{"compound": "cubic Si", "space_group": "Fd-3m, No. 227", "system": "Si-site S at the (111) ESF, charge 0", "method": "r2SCAN (VASP)", "remark": "not checked against measurements", "segregation energy at the site closest to the fault plane (negative = bound) [eV]": -0.089, "E_seg at the most stable site near the fault, negative for binding [eV]": -0.112, "Δγ per 1% of sites (dilute random solution estimate) [mJ/m²]": -3.0}
{"compound": "cubic As1 In1", "space_group": "F-43m, No. 216", "system": "Sb_As at the (110) APB, after sliding sideways from the ideal structure, charge 0", "method": "HSE06 on r2SCAN geometries", "remark": "not checked against measurements; the reference site may not be converged", "segregation energy at the site closest to the fault plane (negative = bound) [eV]": -0.183}
{"compound": "Ru", "space_group": "Fm-3m", "system": "interstitial B at the intrinsic stacking fault on (111)", "method": "RPBE on rescaled r2SCAN geometries (VASP)", "remark": "not checked against measurements", "ΔE_seg, most favourable site in the fault, negative values favouring segregation [eV]": 0.852, "E_seg at the most stable site near the fault, negative for binding [eV]": 0.071}
{"compound": "cubic Ir", "space_group": "Fm-3m, No. 225", "system": "interstitial hydrogen at a coherent (111) twin boundary", "method": "PBEsol on r2SCAN geometries", "remark": "not checked against measurements", "ΔE_seg, most favourable site in the fault, negative values favouring segregation [eV]": 0.009}
{"compound": "cubic Ga1 P1", "space_group": "F-43m, No. 216", "system": "Zn_Ga at the (111) intrinsic stacking fault, charge -1", "method": "PBEsol on rescaled r2SCAN geometries (VASP)", "remark": "not checked against measurements; uncertain by about 0.005 eV from the potential step across the fault", "dopant segregation energy at the site closest to the fault plane, taken from the side of the polar fault with the lower dopant energy, negative values meaning segregation is favored [eV]": 0.015, "minimum segregation energy over sites near the planar fault, for the side of the polar fault on which the defect has the lower energy, negative if bound to the fault [eV]": 0.007}
{"compound": "GaN", "space_group": "P63mc", "system": "Mg on Ga's site at the extrinsic stacking fault on (0001), charge -1", "method": "PBEsol on r2SCAN geometries", "remark": "not checked against measurements", "dopant segregation energy at the site closest to the fault plane, taken from the side of the polar fault with the lower dopant energy, negative values meaning segregation is favored [eV]": 0.240, "minimum segregation energy over sites near the planar fault, for the side of the polar fault on which the defect has the lower energy, negative if bound to the fault [eV]": 0.062}
{"compound": "cubic Cu", "space_group": "Fm-3m, No. 225", "system": "As substituting for Cu at the unstable stacking fault for 1/6[11-2] slip on (111)", "method": "RPBE on r2SCAN geometries", "remark": "not checked against measurements", "segregation energy at the site closest to the fault plane (negative = bound) [eV]": -0.111}
{"compound": "cubic C1 Si1", "space_group": "F-43m, No. 216", "system": "Hf replacing Si at the coherent twin interface with (111) twin plane, a rotation twin, charge 0", "method": "PBEsol on r2SCAN geometries", "remark": "not checked against measurements", "segregation energy at the site closest to the fault plane (negative = bound) [eV]": 0.044, "E_seg at the most stable site near the fault, negative for binding [eV]": -0.140}
{"compound": "RuAl", "space_group": "Pm-3m", "system": "Si on Ru's site at the antiphase boundary on (112), with a shift of 1/2[11-1], after sliding sideways from the ideal structure", "method": "PBEsol on r2SCAN geometries", "remark": "not checked against measurements; may be too low, as whole planes slid", "segregation energy at the site closest to the fault plane (negative = bound) [eV]": -1.185}
{"compound": "cubic Ge", "space_group": "Fd-3m, No. 227", "system": "Al_Ge at the (111) intrinsic stacking fault, charge -1", "method": "r2SCAN (VASP)", "remark": "not checked against measurements", "segregation energy at the site closest to the fault plane (negative = bound) [eV]": 0.003, "E_seg at the most stable site near the fault, negative for binding [eV]": -0.003}
{"compound": "Rh", "space_group": "Fm-3m", "system": "Al on Rh's site at the coherent twin boundary on (111)", "method": "PBEsol on r2SCAN geometries", "remark": "not checked against measurements", "segregation energy at the site closest to the fault plane (negative = bound) [eV]": -0.079, "E_seg at the most stable site near the fault, negative for binding [eV]": -0.072}
{"compound": "cubic Al1 Sb1", "space_group": "F-43m, No. 216", "system": "Be_Al at the (111) intrinsic stacking fault, charge -1", "method": "PBEsol on rescaled r2SCAN geometries (VASP)", "remark": "not checked against measurements; uncertain by about 0.005 eV from the potential step across the fault", "dopant segregation energy at the site closest to the fault plane, taken from the side of the polar fault with the lower dopant energy, negative values meaning segregation is favored [eV]": 0.035, "minimum segregation energy over sites near the planar fault, for the side of the polar fault on which the defect has the lower energy, negative if bound to the fault [eV]": 0.015}
{"compound": "S in place of one Si atom 3.1 Å below the Ni-terminated δ-Ni2Si(100) surface", "system": "axes b < a < c", "method": "BEEF-vdW on rescaled rev-vdW-DF2 geometries", "remark": "the same calculation in rev-vdW-DF2 missed its lab check on pure metals", "energy change on moving the impurity to this site from an equivalent site 3.5 Å below the surface [eV]": -0.07}
{"compound": "cubic Au", "space_group": "Fm-3m, No. 225", "system": "Sb_Au at the (111) intrinsic stacking fault", "method": "r2SCAN (VASP)", "remark": "not checked against measurements", "segregation energy at the site closest to the fault plane (negative = bound) [eV]": -0.107}
{"compound": "single F-for-Si substitution 0.6 Å under the mixed Co–Si termination of CoSi(100)", "system": "F relaxes off the site", "method": "BEEF-vdW on rescaled rev-vdW-DF2 geometries", "remark": "the same calculation in rev-vdW-DF2 missed its lab check on pure metals; metastable, as the impurity lies lower away from the site", "energy change on moving the impurity to this site from an equivalent site 4.4 Å below the surface [eV]": -2.64}
{"compound": "B in place of one Ti atom 1.0 Å below the Si-terminated C54-TiSi2(111) surface", "system": "axes a < b < c, B relaxes off the site", "method": "r2SCAN+rVV10 on rescaled rev-vdW-DF2 geometries", "remark": "the same calculation in rev-vdW-DF2 missed its lab check on pure metals; the clean surface is partly reconstructed; a host atom moved far off its site; reference state: metastable, as the impurity lies lower away from the site", "energy change on moving the impurity to this site from an equivalent site 4.7 Å below the surface [eV]": -1.84}